Ru3ScSn2 (P-3m1) | r²SCAN | average atomic basin volume of scandium from Bader analysis: 9.6 Å^3 | average atomic basin volume of ruthenium from Bader analysis: 18.6 Å^3 | average atomic basin volume of tin from Bader analysis: 16.0 Å^3
LaRu2Ga2B (P4/mmm) | r²SCAN | average atomic basin volume of lanthanum from Bader analysis: 21.3 Å^3 | average atomic basin volume of ruthenium from Bader analysis: 17.7 Å^3 | average atomic basin volume of gallium from Bader analysis: 16.7 Å^3 | average atomic basin volume of boron from Bader analysis: 9.0 Å^3